DFT results

| Crystal | Space group | Case | Functional | Remark | Result | experiment |
|---|---|---|---|---|---|---|
| orthorhombic nickel monoboride (NiB) | Pnma | - | DFT-r2SCAN | - | phonon-limited resistivity at 300 K 14.8 μΩ cm | NiB (Cmcm): resistivity = 50 μΩ cm (298 K) |
| hexagonal Co$_3$Si | P6$_3$/mmc | (10-10)-plane biaxial strain: +3% | DFT (LDA) | - | density of states within about 0.2 eV of the Fermi level 1.237 states/eV per atom; energy relative to the unstrained cell 28.18 meV/atom; mean in-plane stress, positive in tension 14.76 GPa | - |
| elpasolite K$_2$NaInF$_6$ | - | - | DFT-HSE06 | - | energy of formation -2.84 eV/atom | - |
| WPt3 | I4/mmm | - | WC | - | density of states within about 0.2 eV of the Fermi level 0.698 states/eV per atom; mean Fermi velocity 4.204 10⁵ m/s | - |
| Ca2Rh3Ni | R-3m | -2% uniaxial strain along [1-100] | DFT-PBEsol | without LO-TO splitting | top optical phonon 275 cm-1 | - |
| triclinic ZnTlAlSe$_3$Te | P1 | - | DFT (LDA) | - | calculated smallest direct gap 0.566 eV | - |
| triclinic RbScGeBr$_3$Cl$_3$ | P1 | - | LC-ωPBE | - | calculated band gap 9.15 eV | - |
| Al4N3P | P3m1 | at 12 GPa | DFT-HSE06 | without LO-TO splitting | top optical phonon 844 cm-1 | - |